Q: What does GGA-PBEsol give for NbTiMoN3 in Amm2 (+0.8% isotropic strain within the (001) plane)?
A: The average DOS within approximately ±0.2 eV of the Fermi level is 0.115 states/eV per atom, the E_strained − E_unstrained is 2.833 meV per atom and the average in-plane normal stress (+ tensile, − compressive) is 6.138 GPa.

Q: What does GGA-PBEsol give for TiMo in R-3m?
A: The average DOS within approximately ±0.2 eV of the Fermi level is 1.238 states/eV per atom and the avg. Fermi velocity vF is 4.202 10⁵ m/s.

Q: What does GGA-PBEsol give for Ti2MoRu in P2/m (at the lattice parameters of Ti2MoFe)?
A: The average DOS within approximately ±0.2 eV of the Fermi level is 0.962 states/eV per atom and the avg. Fermi velocity vF is 3.954 10⁵ m/s.

Q: What does GGA-PBE give for CuBiOTe in P4/nmm (+1% isotropic strain within the (001) plane) (remark: doubtful)?
A: The average DOS within approximately ±0.2 eV of the Fermi level is 0.093 states/eV per atom.

Q: What does GGA-PBEsol give for TiWCP in R3m (+3.6% isotropic strain within the (10-10) plane)?
A: The average DOS within approximately ±0.2 eV of the Fermi level is 0.576 states/eV per atom, the avg. Fermi velocity vF is 3.599 10⁵ m/s, the E_strained − E_unstrained is 39.58 meV per atom and the average in-plane normal stress (+ tensile, − compressive) is 13.04 GPa.

Task: estimate the GGA-PBE result for CoNi2Si6 in P-3m1 (+1% biaxial strain in the (0001) plane).
Answer: average DOS within approximately ±0.2 eV of the Fermi level 0.208 states/eV per atom, E_strained − E_unstrained 2.751 meV per atom and average in-plane normal stress (+ tensile, − compressive) 3.305 GPa

Task: estimate the LDA result for a sheet of VOCl (+2.4% biaxial strain in its plane).
Answer: average DOS within approximately ±0.2 eV of the Fermi level 0.838 states/eV per atom, spin polarization near the Fermi level 92.50 % and largest on-site spin moment 1.478 μB

Task: estimate the PBE+D3(BJ) result for Ni2SSe in P4mm.
Answer: average DOS within approximately ±0.2 eV of the Fermi level 1.139 states/eV per atom and avg. Fermi velocity vF 3.184 10⁵ m/s

Task: estimate the GGA-PBE result for La2PdCoSi4 in Amm2 (pressure: 8 GPa).
Answer: average DOS within approximately ±0.2 eV of the Fermi level 0.351 states/eV per atom

Task: estimate the GGA-PBE result for CuInO2 in P4mm.
Answer: average DOS within approximately ±0.2 eV of the Fermi level 0.366 states/eV per atom and avg. Fermi velocity vF 4.900 10⁵ m/s

Task: estimate the LDA result for TiMoN in P3m1.
Answer: average DOS within approximately ±0.2 eV of the Fermi level 0.398 states/eV per atom and avg. Fermi velocity vF 5.034 10⁵ m/s

Task: estimate the GGA-PBEsol result for delta-AuSn in P6_3/mmc (applied [0001]–[11-20] shear of +3%).
Answer: average DOS within approximately ±0.2 eV of the Fermi level 0.323 states/eV per atom, avg. Fermi velocity vF 11.28 10⁵ m/s, E_strained − E_unstrained 1.676 meV per atom and τ_shear 0.834 GPa